With DFT-r2SCAN, we obtain for orthorhombic Ge4 Hf1 Sc1 (space group Amm2) a product of λ and the phonons' mean square energy in r2SCAN of 137 meV² and a logarithmic mean energy of the phonons that couple of 17.9 meV.

Calculations on orthorhombic Cu7 Li2 Zn3 (space group Fmmm) with DFT-r2SCAN yield a product of λ and the phonons' mean square energy in r2SCAN of 117 meV² and a logarithmic mean energy of the phonons that couple in r2SCAN of 16.7 meV.